Calculated properties

sodium aluminate (P4₁2₁2)
functional: the RPA on a second structure type (on r2SCAN's orbitals)
relative energy of the α-NaFeO2-type form by the RPA: 13 meV per atom
absolute RPA energy difference from the α-NaFeO2-type form: 13 meV per atom

chalcopyrite lithium thioindate, type: NaFeO2
functional: the RPA on a second structure type (on r2SCAN's orbitals)
relative energy of the α-NaFeO2-type form by the RPA: 30 meV per atom
absolute RPA energy difference from the α-NaFeO2-type form: 30 meV per atom